- SrPdP (strontium palladium phosphide) [No. 194], (11-20) slab, thickness t = 10.2 Å: TM (remark: doubtful: it includes the strain energy of another functional's geometry) γ$_{surf}$ 1.23 J/m^2
- Pd5Zn2Si [Pbam], (100) surface, 5.4 Å film: PBEsol γ$_{surf}$ 1.65 J/m^2